Computed values

Compound  Case  Method  Remark  Result
neutral Se atom interacting with a neutral Lu atom in vacuum  lowest electronic state found, relative to the separated-atom limit  scalar-relativistic PBE0  not checked against measurements  potential energy of interaction with the atoms 1.4 Å apart 32.64 eV; potential energy of interaction with the atoms 1.5 Å apart 20.51 eV; potential energy of interaction with the atoms 1.6 Å apart 12.07 eV; potential energy of interaction with the atoms 1.8 Å apart 2.071 eV; potential energy of interaction with the atoms 2 Å apart -2.562 eV; potential energy of interaction with the atoms 2.2 Å apart -4.389 eV
neutral Cr atom interacting with a neutral Hf atom in vacuum  lowest electronic state found, relative to the separated-atom limit  scalar-relativistic LDA  not checked against measurements; lacks spin-orbit coupling, which matters here  potential energy of interaction with the atoms 1 Å apart 115.5 eV; potential energy of interaction with the atoms 1.1 Å apart 66.94 eV; potential energy of interaction with the atoms 1.2 Å apart 37.99 eV; potential energy of interaction with the atoms 1.3 Å apart 20.53 eV; potential energy of interaction with the atoms 1.4 Å apart 10.19 eV; potential energy of interaction with the atoms 1.5 Å apart 4.149 eV
neutral S atom interacting with a neutral Os atom in vacuum  lowest electronic state found, relative to the separated-atom limit  scalar-relativistic LDA  not checked against measurements; lacks spin-orbit coupling, which matters here  potential energy of interaction with the atoms 1 Å apart 120.4 eV; potential energy of interaction with the atoms 1.1 Å apart 72.88 eV; potential energy of interaction with the atoms 1.2 Å apart 42.52 eV; potential energy of interaction with the atoms 1.3 Å apart 23.49 eV; potential energy of interaction with the atoms 1.4 Å apart 11.47 eV; potential energy of interaction with the atoms 1.5 Å apart 3.900 eV
neutral P atom interacting with a neutral Ni atom in vacuum  lowest electronic state found, relative to the separated-atom limit  scalar-relativistic Hartree-Fock  not checked against measurements  potential energy of interaction with the atoms 0.5 Å apart 815.9 eV; potential energy of interaction with the atoms 0.6 Å apart 473.4 eV; potential energy of interaction with the atoms 0.7 Å apart 275.3 eV; potential energy of interaction with the atoms 0.8 Å apart 156.7 eV; potential energy of interaction with the atoms 0.9 Å apart 92.26 eV; potential energy of interaction with the atoms 1 Å apart 56.75 eV